Computed values

crystal & system & functional & remark & result \\
\hline
the aqueous cleavage of the Si-O bond of Si(NH2)2(OH)-OSiH3 (a cluster model of silicon oxynitride) by HO2⁻ (keeping its O-O bond) & 3 further explicit waters, etchant at 1 mol/L, associative path & PBE0-D3(BJ)/SMD//B3LYP-D4 & this method missed its lab check & G(INT3, adduct) − G(separated reactants) at 25 °C 16.2 kJ/mol; fourth transition-state free energy with respect to infinitely separated reactants (silicon–oxygen bond cleavage, 25 °C) 51.7 kJ/mol; free energy of the product complex with respect to the isolated reactants at 25 °C 5.9 kJ/mol \\
H$_3$PO$_4$-mediated Si–O bond hydrolysis in Si(OSiH$_3$)$_2$F–OSiH$_3$ (SiO$_2$ cluster model) in water & extra explicit waters: 3, etchant: 1 M, mechanism: associative & r2SCAN-D4/SMD//B3LYP-D4 & this method missed its lab check & G(INT3, adduct) − G(separated reactants) at 25 °C 51.1 kJ/mol \\
water-driven Si-N bond cleavage of SiF$_2$-NH in cyclic SiF$_2$NH(SiH$_2$NH)$_3$ (SiNx cluster) in aqueous solution & pure water, 3 explicit water molecules added, via the associative pathway & r2SCAN-D4/SMD//B3LYP-D4 & this method missed its lab check & G(INT3, adduct) − G(separated reactants) at 25 °C -1.4 kJ/mol; fourth transition-state free energy with respect to infinitely separated reactants (silicon–nitrogen bond cleavage, 25 °C) 12.4 kJ/mol; free energy of the product complex with respect to the isolated reactants at 25 °C -28.8 kJ/mol \\
aqueous-phase Si–N bond scission by F⁻/NH$_4$⁺ in the SiN_x model cluster Si(NH$_2$)(OH)$_2$-N(SiH$_3$)$_2$ & 3 extra explicit H2O, [preassociated etchant] = 1 M, associative mechanism & r2SCAN-D4/SMD//B3LYP-D4 & this method missed its lab check & G(INT3, adduct) − G(separated reactants) at 25 °C 15.9 kJ/mol; fourth transition-state free energy with respect to infinitely separated reactants (silicon–nitrogen bond cleavage, 25 °C) 29.3 kJ/mol; free energy of the product complex with respect to the isolated reactants at 25 °C -43.8 kJ/mol \\